Calculated properties

| Compound | Case | Method | D(E) averaged from about 0.4 eV below to about 0.4 eV above EF [states/eV per atom] |
|---|---|---|---|
| D023 hafnium trialuminide | Ta on the Hf site, 1 of 10 replaced | DFT-r2SCAN | 0.266 |